{"compound": "Ca2Ir2ZnAl", "space_group": "Ibam, orthorhombic", "system": "193Ir Mössbauer spectrum", "method": "r²SCAN", "isomer shift (IS) at the Ir site relative to Ir metal [mm/s]": 1.59}
{"compound": "Mg4RhIrGe2", "space_group": "P-6m2, hexagonal", "system": "193Ir Mössbauer spectrum", "method": "r²SCAN", "isomer shift (IS) at the Ir site relative to Ir metal [mm/s]": 0.35}
{"compound": "AcIrAsO", "space_group": "P4/nmm", "system": "193Ir Mössbauer spectrum", "method": "r²SCAN", "isomer shift (IS) at the Ir site relative to Ir metal [mm/s]": -0.92}
{"compound": "SrYIr4", "space_group": "F-43m, cubic", "system": "193Ir Mössbauer spectrum", "method": "r²SCAN", "isomer shift (IS) at the Ir site relative to Ir metal [mm/s]": 1.13}
{"compound": "Ca2IrCu3", "space_group": "R-3m, rhombohedral", "system": "193Ir Mössbauer spectrum", "method": "r²SCAN", "isomer shift (IS) at the Ir site relative to Ir metal [mm/s]": 0.95}
{"compound": "TiCo4Ir", "space_group": "F-43m, cubic", "system": "193Ir Mössbauer spectrum", "method": "r²SCAN", "isomer shift (IS) at the Ir site relative to Ir metal [mm/s]": 0.34, "Ir quadrupole splitting [mm/s]": 0.00}
{"compound": "Ir2PdZn9", "space_group": "P4/mmm, tetragonal", "system": "193Ir Mössbauer spectrum", "method": "r²SCAN", "isomer shift (IS) at the Ir site relative to Ir metal [mm/s]": -0.69}
{"compound": "LaIrSiN", "space_group": "P4/nmm", "system": "193Ir Mössbauer spectrum", "method": "r²SCAN", "isomer shift (IS) at the Ir site relative to Ir metal [mm/s]": 0.15}
{"compound": "Ba6Sr8Ir", "space_group": "R-3", "system": "193Ir Mössbauer spectrum", "method": "r²SCAN", "isomer shift (IS) at the Ir site relative to Ir metal [mm/s]": 2.85}
{"compound": "Ba2IrZnN", "space_group": "P4/mmm, tetragonal", "system": "193Ir Mössbauer spectrum", "method": "r2SCAN+rVV10", "isomer shift (IS) at the Ir site relative to Ir metal [mm/s]": 1.67}
{"compound": "Ni3IrGa", "space_group": "P21/c", "system": "193Ir Mössbauer spectrum", "method": "r²SCAN", "isomer shift (IS) at the Ir site relative to Ir metal [mm/s]": 0.57}
{"compound": "ScMgIrPd", "space_group": "P4mm", "system": "193Ir Mössbauer spectrum", "method": "r²SCAN", "isomer shift (IS) at the Ir site relative to Ir metal [mm/s]": 0.62}
{"compound": "La2Ir2Sn", "space_group": "Immm", "system": "193Ir Mössbauer spectrum", "method": "r²SCAN", "isomer shift (IS) at the Ir site relative to Ir metal [mm/s]": 1.28}
{"compound": "Bi7IrBr12", "space_group": "R-3m, rhombohedral", "system": "193Ir Mössbauer spectrum", "method": "r2SCAN+rVV10", "isomer shift (IS) at the Ir site relative to Ir metal [mm/s]": -0.20}
{"compound": "CaNi2Ir3", "space_group": "P6/mmm, hexagonal", "system": "193Ir Mössbauer spectrum", "method": "r²SCAN", "isomer shift (IS) at the Ir site relative to Ir metal [mm/s]": 1.50}
{"compound": "Ba8Sr6Ir", "space_group": "R-3, rhombohedral", "system": "193Ir Mössbauer spectrum", "method": "r²SCAN", "isomer shift (IS) at the Ir site relative to Ir metal [mm/s]": 3.21}